DFT results

formula & system & functional & remark & ⁶⁷Zn principal hyperfine coupling constant (smallest in magnitude) [MHz] & principal component of A(⁶⁷Zn) with the second-largest absolute value [MHz] & largest-magnitude principal value of the ⁶⁷Zn hyperfine tensor [MHz] \\
\hline
zincite (ZnO) & substitutional rhodium on the zinc site, charge +2, spin 1/2, about Cs symmetry, nucleus: Zn with 4 O at 1.94 to 2.00 Å, 3.4 Å from the atom with the most spin, mean of 2 alike & hybrid DFT (HSE06) & the isotropic part lacks core polarization & 1.04 & 2.31 & 5.74 \\